Computed values

| Crystal | Space group | Case | Method | Remark | Result | lab value |
|---|---|---|---|---|---|---|
| monoclinic TaW₃S₅Te₃ | Pm | - | r2SCAN | - | mean density of states in a window of roughly ±0.4 eV centred on EF 0.370 states/eV per atom | - |
| hexagonal MoTe₂ | P6̄m2 | - | HSE06 | - | calculated Eg 1.44 eV | MoTe2 (P63/mmc): band gap 1.04 eV (unstrained, layered flake in photodetector) |
| tetragonal ZrTi₄Co | P4/mmm | - | PBEsol+DMFT | - | calculated Eg 0.00 eV | - |
| hexagonal TiVInC | P6₃mc | - | PBEsol | - | mean atomic volume 13.8 Å³/atom | - |
| tetragonal Fe₅Si | P4/mmm | - | HSE06 | - | mean density of states in a window of roughly ±0.2 eV centred on EF 0.347 states/eV per atom; spin polarization around the Fermi energy -35.31 %; maximum spin magnetic moment on a single atom 3.034 μ_B | - |
| rhombohedral InGe₆Te₈ | R3̄ | two-dimensional crystal, number of layers: 2 | HSE12s | - | vacuum work function 5.23 eV | - |
| cubic ScAuZnAl | F4̄3m | - | PBEsol | - | bulk modulus 113 GPa | - |
| orthorhombic FeSO₄ | Pmn2₁ | neutral O vacancy defect (VO) (site 2 of 3), periodic cell with 24 atoms | PBEsol+DMFT | not the ground state | maximum long-time d-shell magnetic moment in the paramagnetic phase 3.888 μ_B; maximum short-time (τ = 0) d-shell moment 3.903 μ_B | - |
| (110) tetragonal HfTiMnRh surface | P4mm | d_slab = 6.5 Å | r2SCAN+rVV10 | doubtful | mean density of states in a window of roughly ±0.2 eV centred on EF 0.833 states/eV per atom; spin polarization around the Fermi energy -42.87 %; maximum spin magnetic moment on a single atom 3.354 μ_B | - |
| (100) monoclinic PtAu₃In₂ surface | C2/m | d_slab = 12.7 Å | LDA | doubtful: it includes the strain energy of another functional's geometry | E_surf 1.35 J/m2 | - |
| (100) tetragonal Mn₄Co₃Ni surface | I4/mmm | d_slab = 4.0 Å | PBEsol | - | vacuum work function 4.72 eV | - |
| orthorhombic Sr₂Pd₄InAs₃ | C222 | Co substituting for Pd (CoPd) (site 1 of 3), 1/12 substitution | HSE06 | - | mean density of states in a window of roughly ±0.4 eV centred on EF 0.412 states/eV per atom; spin polarization around the Fermi energy 0.29 %; total spin moment ms of the cell 2.206 μ_B; maximum spin magnetic moment on a single atom 2.064 μ_B | - |
| (010) monoclinic TlHfS₂F surface | P2₁/m | d_slab = 3.6 Å | r2SCAN+SOC | - | electron affinity χ 3.94 eV | - |
| monoclinic Fe₂Ir₂Rh₂Pt₃ | Cm | - | HSE06 | not the ground state; doubtful | mean atomic volume 14.1 Å³/atom | - |
| tetragonal ordered Rb0.5K0.5CaSb | P4mm | neutral Rb-on-K antisite, 24 atoms per supercell | HSE06 | - | calculated largest energy gap near the Fermi level 2.123 eV; calculated ε(lowest unoccupied) − ε(highest occupied) 2.123 eV | - |
| monoclinic Sr₂Li₃AgAl₂Se₈ | P2 | - | PBEsol | - | energy relative to the composition-weighted average of SrAg₂AlSe₄ and SrLi₂AlSe₄ in their I222 forms -30.04 meV per atom | - |